Simulation summary

Formula	Symmetry	Case	Functional	Calculated band gap [eV]	lab value
Y2Ta3NbGe4	C222	-	r²SCAN	0.00	-
YLu2AlN	P4/mmm	-	HSE06	0.00	-
Pt2Ni	I4/mmm	-	HSEsol	0.00	-
PbTe	P6_3/mmc	(11-20) facet, 9.0 Å film	HISS	1.17	bulk PbTe (Fm-3m): band gap 0.32 eV (298 K)